DFT results

CHGNet 0.3.0 (machine-learned potential) gives hexagonal BaNi10Zr (P6/mmm, #191) (under biaxial strain of +2% in the (0001) plane) an E(ε) − E(0) of 8.005 meV per atom and an average in-plane stress (tensile positive) of 4.370 GPa. r2SCAN predicts that monoclinic O6Te2TiZr3 (Pm, #6) has a lattice parameter along the a axis of 6.154 angstrom, a lattice parameter b of 3.623 angstrom, a lattice parameter c of 9.121 angstrom, a theoretical density of 5.516 g/cc, an average nearest-neighbor distance ⟨dNN⟩ of 2.135 angstrom and a β (conventional cell) of 95.21 deg.